Simulation summary

RPBE run on Cs2CuNbSe4 (space group Fddd) finished: formation energy = -0.99 eV per atom